Simulation summary

formula & space group & case & theory & remark & result & experiment \\
\hline
Nb4AlGeC2 & P-6m2, No. 187 & neutral antisite niobium on the germanium sublattice, 32 atoms/cell & DFT-r2SCAN & - & average outward displacement of the defect's nearest neighbors 0.079 angstrom; largest atomic shift in the host crystal 0.101 angstrom & - \\
Ca3ZnAl3Sn2 & P31m & Sb substituting for Sn, 1 in 12 & DFT-r2SCAN & - & energy of substitution -0.57 eV & - \\
CsPdO6I & P312, No. 149 & neutral interstitial krypton, 27 atoms/cell & TASK & - & calculated largest E_g near the Fermi energy 2.093 eV; calculated ε(lowest unoccupied) − ε(highest occupied) 2.093 eV & - \\
ZrTi3Se8 & P-3m1, No. 164 & - & rev-vdW-DF2 & - & electronic density of states near the Fermi level (within about 0.4 eV) 0.322 states/eV per atom; excess enthalpy over a mechanical mixture of P-3m1 TiSe2 and P-3m1 ZrSe2 14.65 meV/atom & - \\
WMo4Se10 & Cm, No. 8 & 2D form, 1-layer-thick film & optPBE-vdW & - & calculated smallest direct gap 1.472 eV & bulk Mo0.8W0.2Se2 (alloy, P63/mmc): smallest direct gap 1.55 eV (single crystal, 300 K, A exciton transition energy, exciton binding not added, piezoreflectance) \\
Ca3Pt2Ga9 & C2/m, No. 12 & - & vdW-DF-C09 & - & electronic density of states near the Fermi level (within about 0.4 eV) 0.322 states/eV per atom & - \\
(001)-oriented Hf2CrN3 surface & Immm, No. 71 & 13.8 Å thin film & DFT-r2SCAN & - & electronic density of states near the Fermi level (within about 0.2 eV) 0.228 states/eV per atom; DOS spin polarization near E_F 10.34 %; largest atomic spin magnetic moment 2.707 Bohr magnetons & - \\
A15 V3Pd & Pm-3n, No. 223 & indium substitutional on vanadium, substituted fraction x = 1/24 & BEEF-vdW & doubtful: it includes the strain energy of another functional's geometry & energy of substitution 0.53 eV & - \\
Cu3AsS2Se2 & Fmm2, No. 42 & antimony substitutional on arsenic, substituted fraction x = 1/4 & SOGGA & doubtful: it includes the strain energy of another functional's geometry & energy of substitution -0.14 eV & - \\
(010)-oriented HfAu5 surface & C2/m, No. 12 & 7.9 Å thin film & DFT (LDA) & doubtful: it includes the strain energy of another functional's geometry & surface energy 2.06 J/m2 & - \\
VSnS4 & P2/c & sheet, 2 layers & HSE06+D3(BJ) & - & IP 7.14 eV & - \\
(101)-oriented NbPd2Al3 surface & P4/mmm, No. 123 & 5.6 Å thin film & DFT-PBEsol & - & surface energy 1.92 J/m2 & - \\
BeHgS2 & Pmn21 & (100) surface, 3.7 Å film & DFT-HSE06 & - & electron affinity (EA) 3.45 eV & - \\
Mn2FePt3Ni6 & P4/mmm, No. 123 & - & DFT-r2SCAN & - & electronic density of states near the Fermi level (within about 0.4 eV) 0.538 states/eV per atom; DOS spin polarization near E_F -35.19 %; largest atomic spin magnetic moment 3.732 Bohr magnetons & - \\
Y5Sc4In4 & P-1 & Zr substituting for Sc, 1 in 8 & DFT-HSE06 & - & electronic density of states near the Fermi level (within about 0.4 eV) 0.667 states/eV per atom & - \\
In3Ga3Al2P8 & Pm & - & DFT-PBEsol & - & calculated largest E_g near the Fermi energy 0.994 eV; calculated ε(lowest unoccupied) − ε(highest occupied) 0.994 eV & - \\